Relaxed structures from a DFT study of the reaction H2O* + O* → 2 OH* on Al/Co-terminated CoAl(110) precovered with 6.6 AlCl per nm²

They can include metastable forms and reference structures, such as a clean host or a free molecule. Learned potentials proposed many of the starting structures, and made any amorphous part.

A slab (Al38Cl6Co32), relaxed in rev-vdW-DF2 with the first 32 atoms held:
76
Lattice="9.8332 0 0 -3.2777 9.2708 0 0 0 22.5" pbc="T T F"
Al 0 0 6
Co 2.458 0 6
Al 4.917 0 6
Co 7.375 0 6
Co -0.819 2.318 6
Al 1.639 2.318 6
Co 4.097 2.318 6
Al 6.555 2.318 6
Al -1.639 4.635 6
Co 0.819 4.635 6
Al 3.278 4.635 6
Co 5.736 4.635 6
Co -2.458 6.953 6
Al 0 6.953 6
Co 2.458 6.953 6
Al 4.917 6.953 6
Co 0.819 1.159 8.007
Al 3.278 1.159 8.007
Co 5.736 1.159 8.007
Al 8.194 1.159 8.007
Al 0 3.477 8.007
Co 2.458 3.477 8.007
Al 4.917 3.477 8.007
Co 7.375 3.477 8.007
Co -0.819 5.794 8.007
Al 1.639 5.794 8.007
Co 4.097 5.794 8.007
Al 6.555 5.794 8.007
Al -1.639 8.112 8.007
Co 0.819 8.112 8.007
Al 3.278 8.112 8.007
Co 5.736 8.112 8.007
Al 0.001 0 9.992
Co 2.483 0.002 10.008
Al 4.91 0 10.038
Co 7.374 0.001 9.985
Co -0.825 2.34 10.007
Al 1.651 2.334 10.01
Co 4.125 2.297 10.032
Al 6.552 2.323 10.037
Al -1.635 4.628 10.037
Al 3.266 4.618 10.011
Co 5.743 4.612 10.008
Co 0.792 4.655 10.03
Co -2.455 6.951 9.985
Al 0.008 6.952 10.037
Co 2.436 6.95 10.008
Al 4.917 6.951 9.991
Co 0.809 1.141 11.949
Al 8.217 1.14 11.937
Co 4.111 5.81 11.949
Al 6.535 5.811 11.937
Al -1.661 8.125 11.938
Al 3.304 8.096 11.937
Co 2.458 3.475 11.951
Co 5.769 1.134 12.112
Al 3.228 1.191 12.125
Al 0.049 3.438 12.123
Al 4.868 3.513 12.124
Co -0.851 5.816 12.111
Al 1.692 5.758 12.124
Co 5.738 8.111 12.084
Co 7.375 3.475 12.162
Co 0.821 8.11 12.165
Al 0.102 0.139 13.908
Al 4.82 6.809 13.908
Al 6.751 2.169 14.029
Al 8 4.779 14.029
Al -0.202 7.083 14.031
Al 1.846 9.132 14.031
Cl 8.581 1.276 15.433
Cl 6.174 5.666 15.435
Cl 3.297 7.703 15.436
Cl -1.653 8.508 15.434
Cl 5.191 1.543 15.7
Cl -0.266 5.398 15.694
